Calculated properties

| Crystal | Space group | Case | Method | Remark | Result |
|---|---|---|---|---|---|
| elementary step *SiBr2I2 → *SiBr2I + *I on the Si/Ti-terminated (131) facet of TiSi2 (C54 structure, a < b < c) | - | - | harmonic transition-state theory on rev-vdW-DF2 | this method missed its lab check on barriers; it probably has a faster way to split; a reactant or product has no intact minimum; further bonds break past the saddle | lg(k_rev/s⁻¹) at 300 °C, site-normalised, unit coverages 0.8 |
| m-hafnia | - | Sc-Cu pair (Sc_Hf–Cu_i), charge +1, spin 1/2, about C1 symmetry, nucleus: O with 1 Cu at 1.90 Å, 2 Hf at 2.10 to 2.17 Å and 1 Sc at 2.22 Å, 1.9 Å from the atom with the most spin | PBEsol on HSE06 geometries | - | a_iso(¹⁷O) -26.8 MHz; ¹⁷O anisotropic hfi parameter (A∥ − a)/2 -19.0 MHz; C_Q(¹⁷O) -3.87 MHz; net spin within the atom's Voronoi cell 0.115 electrons |
| non-polar orthorhombic (Pbcn) ZrO2 with Se on 6.25% of the anion sites | - | stress-free, Zr32O60Se4 cell | r²SCAN | not checked against measurements | energy above the polar orthorhombic phase (Pca2_1) 11.9 meV per formula unit |
| hydroxyl-covered α-Al2O3(1-102) bearing 4.1 bridging and 4.1 terminal OH per nm² | - | surface Al atom (bonded to 6 O; 1.6 Å below the adsorbate-free surface's top heavy atom) beside reacted H2S (split into SH (on Al) and H (on O)), coverage 0.82 per nm² | r²SCAN ΔSCF on r²SCAN+rVV10 geometries | its lab check passed, but had no case like this; other products may be lower | ΔE_B(Al 2p3/2) relative to the substrate line 0.27 eV; Al 2p3/2 core-level shift excluding final-state screening, relative to the same line of the substrate 0.03 eV; Al 2p3/2 XPS shift due to final-state effects, measured from the substrate's own peak 0.24 eV |
| indium gallium oxide (amorphous, 1 In per 2 Ga) | - | mean spectrum of 8 random O atoms, defect-free, quenched sample 6, 1 eV broadening, energy scale calibrated to ZnO's measured peak | LAK with a full core hole on r²SCAN geometries | such values missed their lab check; a learned potential made the glass | O K-edge onset energy (σ = 0.25 Mb) 532.40 eV; O K-edge XAS centroid (528–548 eV) 538.75 eV; energy position of peak 1 of 2 in the O K-edge X-ray absorption near-edge structure 534.3 eV; energy position of oxygen K-edge XANES peak 2 of 2 537.8 eV |
| α-calcium fluoride | - | La-H pair (La_Ca–H_i), charge 0, C4v symmetry, local vibrational mode: the 2nd highest of 2, 2-fold degenerate | RPBE at r²SCAN's lattice | - | mode frequency (harmonic) 946 cm^-1 |
| wurtzite GaN | P63mc | Mn on Ga's site next to Sc on Ga's site, charge 0, spin 2, about Cs symmetry, nucleus: N with 3 Ga at 1.95 Å and 1 Mn at 2.04 Å, 2.04 Å from the atom with the most spin | HSE06 | - | isotropic hyperfine parameter A_iso of ¹⁴N 4.09 MHz; ¹⁴N anisotropic hyperfine constant b (A∥ = a + 2b) 0.73 MHz; ¹⁴N nuclear quadrupole coupling constant -1.33 MHz; asymmetry of the EFG tensor 0.37; net spin within the atom's Voronoi cell 0.071 electrons; site-projected net spin of s character (PAW sphere) 0.005 electrons |
| Ru(0001) with 0.25 ML of O in hcp hollows, (2×2) | - | band of the Ru-O stretch of O bonded to C and three Ru (2 modes per cell) at the reacting site after the step MeOH → OMe* + H* (MeOH dissociates at a bond to H), 1.0 nm² cell | r²SCAN+rVV10 | such values missed their lab check in r2SCAN+rVV10; the product may have lower forms | intensity-weighted mean harmonic frequency 337 cm^-1; harmonic wavenumber after deuteration (H → D) 323 cm^-1 |
| PdSi | Pnma | free-standing 0.43 nm diameter [001] nanowire, 6 atoms per repeat, as Pd3Si3, 300 K, current along the wire | r²SCAN | not checked against measurements; partly reconstructed from the ideal cut; gapped, so only thermal carriers conduct and the value is very unsure | G_ball 0.000 G₀; specific ballistic conductance G_b/A 0.000 ×10¹⁵ S/m²; conductance per unit cross section relative to bulk in the ballistic limit 0.000; fraction of bulk conductivity at the same constant scattering time 0.000 |
| α-cristobalite SiO2(101) with an F coverage of 4.9 nm⁻² | - | ligand transfer F* + SiHCl(CH3)2 → H* + SiFCl(CH3)2, which hands H to a top Si atom (originally bonded to 3 O and 1 F), 1.63 nm² cell | HSE06-D3(BJ)//r²SCAN+rVV10 | not checked against measurements | adsorption energy before reaction (negative if bound) -0.46 eV; ΔE (separated reactants → separated products) -0.01 eV; final-state energy before desorption, relative to the separated reactants -0.47 eV; desorption energy of the gaseous reaction product 0.46 eV |
| gaseous LuBr2 | - | name: lutetium dibromide | G0W0@ωB97X-D3(BJ)//ωB97X-D3(BJ) | not checked against measurements | electron binding energy of occupied level 7, numbered downward from the highest with degenerate levels taken together 17.6 eV; electron binding energy of occupied level 8, numbered downward from the highest with degenerate levels taken together 23.2 eV; electron binding energy of occupied level 9, numbered downward from the highest with degenerate levels taken together 23.5 eV; electron binding energy of occupied level 10, numbered downward from the highest with degenerate levels taken together 37.3 eV |
| gas-phase dissociative electron attachment e⁻ + GaH2(hmds) → GaH(hmds)⁻ + H | - | hmds: bis(trimethylsilyl)amido | r²SCAN-D4//ωB97X-D3(BJ) | not checked against measurements | thermochemical threshold at 0 K 1.67 eV |